DFT results

r2SCAN+rVV10 predicts that the etch step (*O)SiF3 + HF(g) + H2O(g) → *OH + H2O(g) + SiF4(g) (HF breaking the last Si-O back bond, with H2O as the proton's relay; once the site has reacted with 2 HF) on α-cristobalite SiO2(101) slab terminated with F at an areal density of 4.9 nm⁻² (simulation cell of 1.63 nm²) has a product O-H bond length (new bond) of 0.96 Å.